formula	case	theory	remark	result
orthorhombic Hf0.5Zr0.5O2(100) on amorphous SiO2	O atom (bonded to 2 Zr at 2.06 to 2.23 Å and 2 Hf at 2.26 to 2.35 Å; 2.2 Å from the defect's centre; 2.4 Å into the orthorhombic Hf0.5Zr0.5O2 from the interface) at an O vacancy (charge +1; spin moment 1 μB; 3.0 Å into the orthorhombic Hf0.5Zr0.5O2 from the interface) in a stack	PBEsol ΔSCF on HSE06 geometries	atoms' shifts narrowly missed their lab check; one small model of the interface; the alloy is an ordered stand-in	initial-state part of the O 1s shift (relative to the mean line inside the orthorhombic Hf0.5Zr0.5O2 without the defect) 0.43 eV; O 1s core-level shift due to final-state effects, taking as reference the mean line inside the defect-free orthorhombic Hf₀.₅Zr₀.₅O₂ film -0.06 eV
monoclinic HfO2(001) on amorphous SiO2	O atom (bonded to 1 Si at 1.67 Å and 2 Hf at 2.10 to 2.11 Å; 2.3 Å from the defect's centre; 0.3 Å into the monoclinic HfO2 from the interface) at an O vacancy (charge +1; spin moment 1 μB; 2.6 Å into the monoclinic HfO2 from the interface) in a stack	PBEsol ΔSCF on HSE06 geometries	atoms' shifts narrowly missed their lab check; one small model of the interface	O 1s chemical shift due to initial-state effects, relative to the same atom in the defect-free system 0.78 eV; O 1s chemical shift due to final-state effects, relative to the same atom in the defect-free system -0.16 eV